The (10-12) surface of Ag3Ni2O6 (P63/mcm) was studied in r2SCAN, where its γ_surf equals 0.76 J/m2.
Within r²SCAN+rVV10, Ag2Cu2O2(SeO3) (P21/m, monoclinic) is found to have a formation energy from the elements of -0.57 eV per atom.
Within HSE06, nickel pyrovanadate (C2/c, monoclinic) is found to have a maximum local magnetic moment of 1.69 μ_B, a μ_0M_s of 0.00 T and an energy change from FM to the most stable non-FM ordering of -4 meV per magnetic atom.
Within HSE06, NiAs-type manganese monoxide is found to have a net magnetic moment μ of 0.00 μB/atom.
Within r2SCAN, intermetallic MoPdAg2 (P21/m, monoclinic) is found to have a formation energy from the elements of 0.10 eV per atom.
Within PBEsol, intermetallic Ta2MoFe6 (R-3m, rhombohedral) (remark: the magnetic order is undecided) is found to have a maximum local magnetic moment of 1.43 μ_B, a μ_0M_s of 0.16 T and an absolute value of the spin polarization at EF of 7 %.
Cu2TiO3(SeO3) (C2/m) was studied in r²SCAN+rVV10, where its volume per atom equals 12.6 A^3/atom.
Nb7Mn4Pd2 (C2/m) was studied in r2SCAN, where its formation energy from the elements equals -0.10 eV per atom.
Within r²SCAN+U, the iron titanium oxide Fe3TiO6 (Pna21, orthorhombic) is found to have a formation energy from the elements of -2.12 eV per atom.
intermetallic NiPd4Au6 (C2/m, monoclinic) was studied in r2SCAN, where its crystal density equals 15.72 g cm⁻³, its E_coh per atom equals 3.84 eV per atom and its total density of states (TDOS) at EF equals 0.437 per eV per atom.
intermetallic Mg2Pd6Ag (P42/mnm, tetragonal) was studied in r²SCAN+DMFT at 600 K with a fixed double counting, paramagnetic, where its charge gap of the paramagnetic DMFT solution equals 0.0 eV, its m*/m_DFT from DMFT equals 1.01, its coefficient of the T-linear electronic heat capacity per formula unit in DMFT equals 3.3 mJ/(mol K²), its maximum root-mean-square z component of the instantaneous local moment in DMFT equals 0.45 μ_B and its max. long-lived local moment mz (DMFT, PM phase) equals 0.00 μ_B.
Within a learned potential, harmonic, on a structure that the potential relaxed and DFT didn't, the ruthenium vanadium oxide RuVO5 (P2/c, monoclinic) is found to have a lowest Γ-point optical phonon frequency from a machine-learned potential (negative if imaginary) of 76 cm-1, a highest Γ-point phonon frequency without LO-TO splitting (machine-learning potential) of 945 cm-1, a MLIP-predicted frequency of the softest cell-doubling mode (negative for an unstable mode) of 48 cm-1, a largest imaginary phonon frequency from a machine-learning potential (given as negative, 0 if none) of 0 cm-1, a maximum phonon frequency (machine-learning potential) of 971 cm-1 and an average phonon frequency from a machine-learning interatomic potential of 415 cm-1.